Calculated properties

compound & case & functional & remark & upper bound of the ALD temperature window, 50–400 °C scan [°C] \\
\hline
three-reactant thermal ALD of iridium on the Ir(100) facet, with an Ir(CH$_2$CHCH$_2$)$_3$ dose, then an O$_3$ dose, then a H$_2$ dose & doses: 10 Pa for 2 s then 100 Pa for 10 s then 100 Pa for 10 s, with 5 s purges & a mean-field microkinetic model on rev-vdW-DF2 (worse than guessing on published processes) & this model missed its lab check; the model has no sink for the precursor's carbon, so any that stays limits growth; no sign that the precursor is stable; the precursor may go on decomposing, so the real window may end far lower; the film may be impure; near this end, the outcome rests on a by-product's vapour pressure, which is very unsure; near this end, etching may be this functional's error & 350 \\